Computed values

[rev-vdW-DF2] reaction N2H4* + Cl* → NH2NH* + HCl* on Rh(211) precovered with 5.6 Cl per nm², 1.07 nm² cell (remark: not checked against measurements): reaction energy for separately adsorbed reactants and products = 0.75 eV
[DD-PBE0 on HSE06 geometries] α-aluminium oxide, N-Y pair (N_O–Y_Al), charge 0, spin 1/2, about C1 symmetry, nucleus: Y with 5 O at 2.06 to 2.28 Å and 1 N at 2.31 Å, part of the defect, 2.31 Å from the atom with the most spin: Voronoi atomic spin population ρ = 0.027 electrons
[r²SCAN] chromium disilicide (space group No. 180), C40 structure, in shear on (11-21) along [1-100], other stresses relaxed: volumetric strain at a shear strain of 21% = 3.9 %, volumetric strain at a shear strain of 24.5% = 5.3 %, volumetric strain at a shear strain of 28% = 7.5 %
[r²SCAN] titanium diboride (space group No. 191), (0001) cleavage, AlB2-type structure, cut between atomic planes 1.61 Å apart, with Ti outermost on one side and B on the other (remark: r2SCAN probably overstates the clean faces' magnetism): maximum local magnetic moment at a rigid opening of 1.9 Å = 0.43 μB, maximum local magnetic moment at a rigid opening of 2.6 Å = 0.62 μB, maximum local magnetic moment at a rigid opening of 3.6 Å = 0.62 μB, maximum local magnetic moment at large rigid separation = 0.59 μB
[r2SCAN+rVV10] fluorinated wurtzite ZnO(10-10), with 11.9 F per nm², surface Zn atom (bonded to O and 2 F, and to O of the adsorbate; 0.9 Å below the adsorbate-free surface's top heavy atom; one of 2 alike) beside reacted acetylacetone (enol) (split into C5H7O2 (on Zn) and H (on O)), coverage 0.75 per nm² (remark: the surface is metastable, as it has a lower form; other products may be lower): r(Zn-O) = 1.93 angstrom, minimum Zn–F bond length = 1.98 angstrom, longest Zn–F bond length = 2.01 angstrom, Zn(surface)-O(adsorbate) bond distance = 2.03 angstrom
[HSE06] 2H-aluminum nitride, O-Ti pair (O_N–Ti_Al), charge +1, spin 1/2, about Cs symmetry, nucleus: Al with 3 N at 1.85 to 1.88 Å and 1 O at 1.93 Å, 3.08 Å from the atom with the most spin: aluminum-27 nuclear quadrupole coupling eQV_zz/h = 15.1 MHz, asymmetry parameter η = 0.24, Voronoi atomic spin population ρ = 0.003 electrons, integrated d spin density inside the atomic PAW sphere = 0.001 electrons
[B2GP-PLYP-D3(BJ)//ωB97X-D3(BJ)] the gas-phase ion-pair formation e⁻ + SeH(NEt2) → SeH⁻ + NEt2⁺ (rearranged) + e⁻ (remark: not checked against measurements): Eth (thermochemical, 0 K) = 4.99 eV
[LAK on r2SCAN geometries] melt-quenched amorphous InGaZnO4 (quench rate 3 K/ps), O atom (bonded to 2 In and 2 Ga; 3.66 Å from the defect) at an O vacancy (charge +2; the missing O was bonded to 1 In, 1 Ga and 1 Zn; nearest metals In at 2.1 Å, Ga at 2.4 Å, Zn at 2.7 Å, Ga at 3.6 Å and Ga at 3.7 Å) (remark: such values missed their lab check; a learned potential made the glass; includes a lasting rearrangement of the glass): oxygen-17 quadrupolar coupling C_Q = 3.84 MHz
[r²SCAN] amorphous In-Ga-Zn oxide (In:Ga:Zn = 3:2:1), Ga atom (bonded to 5 O; 2.64 Å from the defect) at an O vacancy holding one H (charge +1; as H on metal; the missing O was bonded to 1 In, 2 Ga and 1 Zn; nearest metals Ga at 1.8 Å, In at 2.0 Å, Ga at 2.6 Å, Zn at 3.1 Å and Ga at 3.2 Å) (remark: such values missed their lab check; a learned potential made the glass): ⁷¹Ga C_Q = 23.2 MHz, electric field gradient asymmetry parameter = 0.20
[HSE06 ΔSCF on r2SCAN+rVV10 geometries] α-cristobalite SiO2(101) with 4.9 single silanols per nm², V atom (in C6H18N3V; bonded to 3 N, and to O of the surface) of the adsorbed product of the step O-H* + V(NMe2)4 → O-V(NMe2)3* + HNMe2, coverage 0.61 per nm² (remark: its lab check passed, but had no case like this; its calibration, in a metal, may not carry over; the product may have lower forms; about the mean of a spin-split line; less sure for a transition metal in a compound): BE(V 2p3/2) relative to E_vac of the surface prior to adsorption (single-line experimental calibration) = 519.78 eV
[r²SCAN] C (space group Fd-3m), Rh on C's site, net spin 1 μB at charge 0 and 0 μB at charge -1 (remark: the spin is unsure; such values missed their lab check): E_rel (q = 0, from the q = -1 geometry) = 0.30 eV, dimensionless Huang–Rhys coupling constant S for the defect relaxing in charge state 0 from its charge -1 geometry = 11, effective phonon energy ħΩ in charge state 0, along the 0/-1 configuration coordinate = 27 meV, E_rel (q = -1, from the q = 0 geometry) = 0.22 eV, dimensionless Huang–Rhys coupling constant S for the defect relaxing in charge state -1 from its charge 0 geometry = 6.9, effective phonon energy ħΩ in charge state -1, along the 0/-1 configuration coordinate = 33 meV
[r2SCAN on r2SCAN+rVV10 geometries] a free-standing (100) film of 6 cation layers cut from rutile (P42/mnm) GeO2, 2×2 cell, with 5 H2O taken up on each face per 51 Å² cell (remark: not checked against measurements; some molecules are loosely bound and turn easily; sensitive to the arrangement of H): magnitude of the vacuum potential step across the slab = 0.02 eV